| compound | space group | system | method | remark | result |
|---|---|---|---|---|---|
| amorphous InGaZnO4 quenched at 3 K/ps | - | O atom (bonded to 2 In and 2 Ga; 3.70 Å from the defect) at an O vacancy (charge 0; the missing O was bonded to 3 Ga; nearest metals Ga at 1.7 Å, Ga at 1.9 Å, Ga at 2.4 Å, Ga at 2.8 Å and Zn at 3.3 Å) | DFT-r2SCAN | not checked against measurements; a learned potential made the glass; with the core hole its sign may differ | initial-state O 1s core-level binding energy shift relative to the O average in the defect-free film 0.74 eV; initial-state chemical shift of the O 1s XPS binding energy from the same atom's defect-free value 0.02 eV |
| diamond cubic silicon | - | interstitial silicon (Si_i), defect charge +2, local symmetry Td | HSE06 at r2SCAN's lattice | - | mean separation of the defect's silicon atom from 4 neighbouring silicon atoms in a cell of 64 lattice sites sampled at one k-point 2.464 Å |
| reaction Ni(dmap)* + H* → Ni* + Hdmap* on Al/Ni-terminated NiAl(110) | - | Hdmap: 1-dimethylamino-2-propanol, dmap: 1-dimethylamino-2-propoxide | RPBE//rev-vdW-DF2 | this method puts whole depositions too far uphill | reaction energy with each species adsorbed separately 0.89 eV |
| silyl-transfer reaction AlCl3 + SiH4 → Al(SiH3)Cl2 + HCl in the gas phase | - | - | PBE0-D3(BJ)//ωB97X-D3(BJ) | not checked against measurements | H(products) − H(reactants) at 298 K 128.1 kJ mol⁻¹ |
| cubic W (tungsten) | Im-3m, #229 | P at a vacancy trap site, P coordinated by 14 W, vacancy formation energy included, P from PH3 releasing H2 | DFT-r2SCAN | not checked against measurements | dissolution energy neglecting zero-point vibrations 1.45 eV; dissolution energy including zero-point vibrational energy 1.24 eV |
| gas-phase reaction Cu(acac)2 + HF → CuF(acac) + Hacac | - | acac: acetylacetonato | transition-state theory on ωB97M-V//PBE0-D3(BJ) | not checked against measurements; the saddle lies below the separated products; the barrier from the reactants' complex may be much higher | lg(k′/s⁻¹) at 200 °C and 100 Pa coreactant partial pressure, pseudo-first-order 1.5; lg(k′/s⁻¹) at 300 °C and 100 Pa coreactant partial pressure, pseudo-first-order 1.8; lg(k′/s⁻¹) at 400 °C and 100 Pa coreactant partial pressure, pseudo-first-order 2.0 |
| cubic Cu (copper) | Fm-3m, #225 | Fe_Cu at the 1/2⟨110⟩ edge dislocation, Burgers vector b = 1/2⟨110⟩, ξ = ⟨112⟩, glide on (111), linear defect density of 1 per 8.7 Å | DFT-PBEsol | the same calculation in r2SCAN missed its lab check; only the best place tried, as it's hardly bound or is repelled | Eb to the dislocation, positive if attractive 0.00 eV |
| wurtzite zinc oxide | - | substitutional lead on the zinc site (PbZn), Δμi = 0 for all elements, relative to the elemental phases | rev-vdW-DF2 with HSE06 band edges | not checked against measurements | formation energy with the Fermi level at midgap 1.75 eV; energetically most favorable charge state, Fermi level halfway between VBM and CBM 1 e |
| rutile MgF2 | P42/mnm | interstitial N | DD-RSH-CAM | this charge state isn't settled | shortest N–F bond length, q = +3 1.31 Å; shortest N–F bond length, q = +2 1.31 Å; shortest N–F bond length, q = +1 1.29 Å; shortest N–F bond length, q = 0 1.39 Å; shortest N–F bond length, q = -1 1.53 Å; shortest N–Mg bond length, q = -3 2.03 Å |
| HCOOH on p(2×2)-O/Ir(111), 0.25 ML O in fcc hollows | - | molecular adsorbate, areal density 0.98 nm⁻² | rev-vdW-DF2 | - | shortest O(adsorbate)-Ir(surface) bond length 2.16 Å |
| surface-hydroxylated bixbyite-structured In2O3(111) bearing 3.4 bridge-bonded OH per nm² | - | surface In atom (bonded to 5 O; 1.5 Å below the adsorbate-free surface's top heavy atom) beside the adsorbed product of the step O-H* + HfCl4 → O-HfCl3* + HCl, adsorbate coverage of 0.56 per nm² | r2SCAN+rVV10 | the product may have lower forms | length of the shortest indium–oxygen bond 2.08 Å; In-O bond length (max) 2.28 Å |
| cubic Al2Pd | Fm-3m, #225 | r²SCAN geometry | HSE06 + Boltzmann transport with a constant relaxation time | the same calculation in r2SCAN missed its lab check on Hall coefficients for a constant mean free path | weak-field ordinary Hall coefficient at 295 K 0.670 ×10⁻¹⁰ m³/C |